We ran HSE06 on a neutral vacancy on the tin sublattice in PdScSn in P$\bar{6}$2c (cell size N$_{atoms}$ = 36) and found that its average DOS within approximately ±0.4 eV of the Fermi level is 0.378 states/eV per atom.

When Fe$_{9}$Pd$_{2}$Pt in P$\bar{3}$m1 is calculated with PBEsol+SOC, the average DOS within approximately ±0.4 eV of the Fermi level is 1.180 states/eV per atom, the maximum spin magnetic moment on a single atom is 2.611 μ_B and the largest orbital moment magnitude on any atom is 0.077 μ_B.

When Sn substituting for Al in W5MoAl2 in P-4m2 (1 in 8) is calculated with PBEsol, the average DOS within approximately ±0.4 eV of the Fermi level is 0.418 states/eV per atom.

When titanium-site scandium in C15 Cr$_{2}$Ti (substituted fraction x = 1/8) is calculated with MS0, the average DOS within approximately ±0.4 eV of the Fermi level is 0.713 states/eV per atom.

When Al$_{3}$Co in P4$_{2}$/mnm is calculated with HSE06, the average DOS within approximately ±0.4 eV of the Fermi level is 0.199 states/eV per atom.

When CaSn$_{2}$SrZn$_{2}$ in C2/m is calculated with vdW-DF3-opt1, the average DOS within approximately ±0.4 eV of the Fermi level is 0.245 states/eV per atom.

When AgCu$_{2}$Zn$_{4}$ in C2/m is calculated with LDA, the average DOS within approximately ±0.4 eV of the Fermi level is 0.244 states/eV per atom.

We ran HISS on a neutral vacancy on the nickel sublattice (12-fold site) in MgNi$_{3}$ in P$\bar{4}$m2 (cell size N$_{atoms}$ = 24) and found that its average DOS within approximately ±0.4 eV of the Fermi level is 0.523 states/eV per atom.

We ran AM05 on oxygen-site sulfur (4-fold site) in BaFO$_{2}$ in R3m (substituted fraction x = 1/16) and found that its average DOS within approximately ±0.4 eV of the Fermi level is 0.637 states/eV per atom.

We ran PBEsol on AgSnCrSe3 in Cmcm and found that its average DOS within approximately ±0.4 eV of the Fermi level is 0.292 states/eV per atom, its Hill shear modulus is 15.21 GPa, its VRH Young's modulus is 40.88 GPa, its maximum spin magnetic moment on a single atom is 2.897 μ_B, its VRH Poisson's ratio is 0.344 and its isotropic aggregate V$_{P}$ is 3.187 km/s.

When BaNiCu2 in R-3m is calculated with r2SCAN+rVV10, the average DOS within approximately ±0.4 eV of the Fermi level is 0.599 states/eV per atom.

We ran r²SCAN on Mo substituting for Nb in Nb2VPd9 in P4/mmm (1 in 4) (remark: doubtful: the average over energy may be far from the value at the Fermi level itself, and can even change the other way) and found that its average DOS within approximately ±0.4 eV of the Fermi level is 0.580 states/eV per atom and its DOS spin polarization near E$_{F}$ is 56.77 %.